Calculated properties

* V_O defect in the interface region of a-HfO2 on a-InGaZn4O7, 1.8 Å into the amorphous HfO2 from interface 1, total charge 0, reaction: the O vacancy + H2 → 2 H on its cations: HSE06 + transition-state theory with a kT/h prefactor (remark: one path at one site in one model; may include a change elsewhere in the stack; not checked against measurements) log10(k_reverse [s⁻¹]) at 125 °C, incl. ZPE -7.0, log10(k_reverse [s⁻¹]) at 400 °C, incl. ZPE 1.4
* beta-silicon nitride [P6_3/m], (B_Si + V_N) complex, charge +1, spin 1/2, on the N site with 3 Si at a mean 1.73 Å, about Cs symmetry, nucleus: Si with 3 N at 1.69 to 1.70 Å, with the most spin, mean of 2 alike: r2SCAN on HSE06 geometries (remark: this charge is never the stable one) N↑ − N↓ in the atom's Voronoi cell 0.304 electrons
* beta-Ga2O3 [C2/m], Co on Ga's site, charge -1, spin 3/2, on the Ga site with 6 O at a mean 2.00 Å, about Cs symmetry, nucleus: Co with 6 O at 2.00 to 2.18 Å, part of the defect and with the most spin: HSE06 (remark: transition-metal guests' couplings missed their lab check; the orbital term is left out, and may be large) principal component of A(⁵⁹Co) with the smallest absolute value -124 MHz, principal component of A(⁵⁹Co) with intermediate magnitude -165 MHz, cobalt-59 hyperfine interaction tensor eigenvalue of greatest magnitude -220 MHz, core-polarization contribution to the isotropic hyperfine coupling of ⁵⁹Co -234 MHz
* rearranged form of amorphous SiO2 with F, one impact of a neutral 50 eV Ar atom, incident along the normal, aimed at a point 0.1 Å from the middle of the widest gap between the top atoms, on a line that passes 1.84 Å from F 0.5 Å below the top and 1.56 Å from O 1.2 Å below the top, slab at 0 K, depths below the host's highest atom, negative above it: r2SCAN molecular dynamics (remark: one trajectory, not a mean; a learned potential made the glass) projectile–nearest-atom separation at 0.8 fs 3.25 Å, projectile–nearest-atom separation at 5 fs 2.74 Å, projectile–nearest-atom separation at 9.2 fs 2.30 Å, projectile–nearest-atom separation at 13.5 fs 2.02 Å, projectile–nearest-atom separation at 17.9 fs 1.86 Å, projectile–nearest-atom separation at 22.5 fs 1.95 Å